Formula  Symmetry  Case  Theory  Result
C9Er8Lu4  I-42d  non-spin-polarized  DFT-r2SCAN  density 10.45 g/cm³
Ni2HfZrS6  P312  -  r²SCAN+rVV10  density 5.17 g/cm³; energy above competing phases 81 meV/atom; cohesive energy 5.30 eV/atom
BiNiO6Y2  Fmmm  -  r²SCAN+U+rVV10  density 7.06 g/cm³; energy above competing phases 167 meV/atom; states at Fermi level 0.14 per eV per atom
Ga2Hf2NbTi  P-4m2  -  DFT-r2SCAN  density 9.66 g/cm³; energy above competing phases 38 meV/atom; cohesive energy 5.37 eV/atom; states at Fermi level 0.76 per eV per atom
Mg3Sb4ScTi  Pm  -  r²SCAN+rVV10  density 4.83 g/cm³; energy above competing phases 109 meV/atom; cohesive energy 3.41 eV/atom; states at Fermi level 0.20 per eV per atom
Bi2O5S  C2/m  -  r²SCAN+rVV10  density 6.74 g/cm³; energy above competing phases 298 meV/atom; cohesive energy 3.99 eV/atom
IrP2O5  C2/c  -  r²SCAN+rVV10  density 6.05 g/cm³; energy above competing phases 95 meV/atom; cohesive energy 5.41 eV/atom
Ni4Pd  I4/m  -  r²SCAN+rVV10  density 9.97 g/cm³; energy above competing phases 41 meV/atom; cohesive energy 4.78 eV/atom; states at Fermi level 1.17 per eV per atom
CoSiTe4  P1  -  r²SCAN+rVV10  density 6.24 g/cm³; energy above competing phases 50 meV/atom; cohesive energy 3.42 eV/atom; states at Fermi level 0.10 per eV per atom
AlBi2CoO6  R3  -  r²SCAN+rVV10  density 9.14 g/cm³; cohesive energy 4.90 eV/atom
SeTa  R-3m  -  vdW-DF-cx  density 10.54 g/cm³; states at Fermi level 0.40 per eV per atom
InNb2Sn  C2/m  -  DFT-r2SCAN  density 8.50 g/cm³; energy above competing phases 37 meV/atom; cohesive energy 4.77 eV/atom; states at Fermi level 0.48 per eV per atom
Ge3Sb2Se3  Pm-3m  -  r²SCAN+D4  density 6.17 g/cm³; energy above competing phases 175 meV/atom; states at Fermi level 0.24 per eV per atom
As3Ba3Rh  P6_3  -  DFT-r2SCAN  density 4.87 g/cm³; energy above competing phases 247 meV/atom; cohesive energy 3.84 eV/atom; states at Fermi level 0.94 per eV per atom
Ag3Co3Sb4  Pm  -  r²SCAN+rVV10  density 9.17 g/cm³; energy above competing phases 72 meV/atom; cohesive energy 3.58 eV/atom; states at Fermi level 0.43 per eV per atom
CrO3PtZn  P-1  -  r²SCAN+U  density 9.03 g/cm³; energy above competing phases 121 meV/atom; states at Fermi level 0.08 per eV per atom